Calculated properties

- VW3Cr2B4 (space group No. 38): r2SCAN meta-GGA interband ε2 (3 eV) 17, interband ε2 (5 eV) 14
- ordered CaPd2Sn0.5Ge1.5 (space group No. 115): r2SCAN meta-GGA interband ε2 (3 eV) 4.5, interband ε2 (5 eV) 7.0
- CeMg2P2 (space group No. 164): r2SCAN meta-GGA interband ε2 (0.5 eV) 28, interband ε2 (0.75 eV) 16, interband ε2 (1 eV) 7.0, interband ε2 (1.25 eV) 5.2, interband ε2 (1.5 eV) 5.2, interband ε2 (2 eV) 2.2
- HfRuPdGa (space group No. 119): r2SCAN meta-GGA interband ε2 (3 eV) 18, interband ε2 (5 eV) 14
- Mo5CrGa2 (space group P-4m2): r2SCAN meta-GGA interband ε2 (3 eV) 24, interband ε2 (5 eV) 11
- La2AuZn3Al4 (space group P-4m2): r2SCAN meta-GGA interband ε2 (0.5 eV) 41, interband ε2 (0.75 eV) 31, interband ε2 (1 eV) 25, interband ε2 (1.25 eV) 26, interband ε2 (1.5 eV) 25, interband ε2 (2 eV) 25
- IrPd2Sb6 (space group No. 162): r2SCAN meta-GGA interband ε2 (0.5 eV) 45, interband ε2 (0.75 eV) 28, interband ε2 (1 eV) 24, interband ε2 (1.25 eV) 26, interband ε2 (1.5 eV) 37, interband ε2 (2 eV) 34
- CoZnAs (space group No. 129): r2SCAN meta-GGA interband ε2 (3 eV) 11, interband ε2 (5 eV) 11